First-principles data

We ran r²SCAN+rVV10 on CsEr3Se5 (Pnma, orthorhombic) and found that its mean Bader charge (Cs) is 0.81 e, its mean Bader charge (Er) is 1.89 e and its mean Bader charge (Se) is -1.30 e.
When Ca3Fe6Sn2O16 (Pm, monoclinic) is calculated with r²SCAN+U, the mean Bader charge (Ca) is 1.57 e, the mean Bader charge (Fe) is 1.90 e, the mean Bader charge (Sn) is 2.53 e and the mean Bader charge (O) is -1.32 e.
When Ti3PdPt2 (Cmmm, orthorhombic) is calculated with r2SCAN, the mean Bader charge (Ti) is 1.37 e, the mean Bader charge (Pd) is -1.04 e and the mean Bader charge (Pt) is -1.53 e.
We ran r²SCAN+rVV10 on NbSe2Br2 (P-1, triclinic) and found that its mean Bader charge (Nb) is 1.64 e, its mean Bader charge (Se) is -0.26 e and its mean Bader charge (Br) is -0.56 e.
When C6H14F4HfN2O2 (C2/c) is calculated with r²SCAN+rVV10, the mean Bader charge (N) is -1.32 e, the mean Bader charge (H) is 0.09 e, the mean Bader charge (Hf) is 2.86 e, the mean Bader charge (C) is 0.70 e, the mean Bader charge (O) is -1.29 e and the mean Bader charge (F) is -0.77 e.
We ran r2SCAN on AgGaAl6 (P4/mmm, tetragonal) and found that its mean Bader charge (Ag) is -0.79 e, its mean Bader charge (Ga) is -0.50 e and its mean Bader charge (Al) is 0.21 e.
When ScZr5In2 (Pbam, orthorhombic) is calculated with r2SCAN, the mean Bader charge (Sc) is 1.19 e, the mean Bader charge (Zr) is 0.40 e and the mean Bader charge (In) is -1.59 e.
When YAgMgF6 (P42nm, tetragonal) is calculated with r2SCAN, the mean Bader charge (Ag) is 0.79 e, the mean Bader charge (Y) is 2.40 e, the mean Bader charge (Mg) is 1.80 e and the mean Bader charge (F) is -0.83 e.